Computed values

We ran r2SCAN meta-GGA on Rh2HfGa (space group Fm-3m) and found that its sizes of spin moments (with spin-orbit coupling, Rh) is 0.04 μB and its net spin moment (with spin-orbit coupling) is 0.09 μB per formula unit.
We ran r2SCAN+U on CuOsF6 (space group P-1, #2) and found that its sizes of spin moments (with spin-orbit coupling, Cu) is 0.66 μB and its sizes of spin moments (with spin-orbit coupling, Os) is 0.99 μB.
We ran r2SCAN meta-GGA on CaCuTeO5 (space group C2/c, #15) and found that its sizes of spin moments (with spin-orbit coupling, Cu) is 0.66 μB.
We ran r2SCAN+U+rVV10 on CsTl2MnBr6 (space group P2_1/c, #14) and found that its sizes of spin moments (with spin-orbit coupling, Mn) is 4.05 μB and its net spin moment (with spin-orbit coupling) is 4.01 μB per formula unit.
We ran r2SCAN+U on LuCr4Am3O12 (space group Pm, #6) and found that its sizes of spin moments (with spin-orbit coupling, Cr) is 2.37 μB and its sizes of spin moments (with spin-orbit coupling, Am) is 5.19 μB.
When MgHf2MnIr2Al2 (space group P-4m2, #115) is calculated with r2SCAN meta-GGA, the sizes of spin moments (with spin-orbit coupling, Mn) is 3.83 μB.
We ran r2SCAN+rVV10 on K2LaPaSe4 (space group P2/m, #10) and found that its sizes of spin moments (with spin-orbit coupling, Pa) is 1.28 μB and its net spin moment (with spin-orbit coupling) is 1.90 μB per formula unit.
When AgCrSnSe4 (space group Imma) is calculated with r2SCAN meta-GGA, the sizes of spin moments (with spin-orbit coupling, Cr) is 2.92 μB.
We ran r2SCAN meta-GGA on Ca3Ni6Pd2Pt (space group R-3m) and found that its sizes of spin moments (with spin-orbit coupling, Ni) is 0.51 μB and its net spin moment (with spin-orbit coupling) is 2.76 μB per formula unit.
We ran r2SCAN+rVV10 on AmAtF (space group P4/nmm, #129) and found that its sizes of spin moments (with spin-orbit coupling, Am) is 6.13 μB.
When VRh2Au2 (space group I4/mmm) is calculated with r2SCAN meta-GGA, the sizes of spin moments (with spin-orbit coupling, V) is 0.74 μB and the net spin moment (with spin-orbit coupling) is 0.75 μB per formula unit.
We ran r2SCAN+U on Sr3CoTa2O9 (space group P-3m1, #164) and found that its sizes of spin moments (with spin-orbit coupling, Co) is 2.61 μB.
When RaFe2Se4 (space group I4/m, #87) is calculated with r2SCAN+rVV10, the sizes of spin moments (with spin-orbit coupling, Fe) is 3.23 μB.
When Na3U2NpN6 (space group C2/m, #12) is calculated with r2SCAN meta-GGA, the sizes of spin moments (with spin-orbit coupling, U) is 0.65 μB, the sizes of spin moments (with spin-orbit coupling, Np) is 2.09 μB and the net spin moment (with spin-orbit coupling) is 3.69 μB per formula unit.
When RhPd4Pt15 (space group P4/mmm, #123) is calculated with r2SCAN meta-GGA, the sizes of spin moments (with spin-orbit coupling, Rh) is 0.75 μB, the sizes of spin moments (with spin-orbit coupling, Pd) is 0.10 μB and the net spin moment (with spin-orbit coupling) is 3.09 μB per formula unit.
We ran r2SCAN+U on Li5WO5 (space group C2/m, #12) and found that its sizes of spin moments (with spin-orbit coupling, W) is 0.39 μB.
When CsLiMnTe2 (space group I-4m2, #119) is calculated with r2SCAN+rVV10, the sizes of spin moments (with spin-orbit coupling, Mn) is 4.32 μB.
We ran r2SCAN meta-GGA on NiPt6Ga2 (space group C2/m) and found that its sizes of spin moments (with spin-orbit coupling, Ni) is 1.01 μB.
When RbLiUBr6 (space group P-31c, #163) is calculated with r2SCAN+U, the sizes of spin moments (with spin-orbit coupling, U) is 1.85 μB and the net spin moment (with spin-orbit coupling) is 1.90 μB per formula unit.
We ran r2SCAN+U on Al2Np2O5 (space group P4/mmm) and found that its sizes of spin moments (with spin-orbit coupling, Np) is 3.51 μB.
We ran r2SCAN meta-GGA on LiBa3OsO6 (space group R-3c) and found that its sizes of spin moments (with spin-orbit coupling, Os) is 1.31 μB.
We ran r2SCAN+rVV10 on Na2AcPuTe4 (space group P2/m, #10) and found that its sizes of spin moments (with spin-orbit coupling, Pu) is 4.80 μB and its net spin moment (with spin-orbit coupling) is 4.87 μB per formula unit.
When RbLaPuBr6 (space group P-31c, #163) is calculated with r2SCAN+rVV10, the sizes of spin moments (with spin-orbit coupling, Pu) is 5.26 μB and the net spin moment (with spin-orbit coupling) is 5.85 μB per formula unit.
We ran r2SCAN meta-GGA on Zr3TiTe4 (space group Pmn2_1, #31) and found that its sizes of spin moments (with spin-orbit coupling, Ti) is 1.04 μB.